Simulation summary

According to r2SCAN+rVV10, C17H13BF2N2O [P-1, triclinic] has a closest C–H contact distance of 1.08 angstrom, a closest C–N contact distance of 1.30 angstrom, a closest C–O contact distance of 1.32 angstrom, a nearest-neighbour C–C distance of 1.37 angstrom and a closest B–F contact distance of 1.39 angstrom.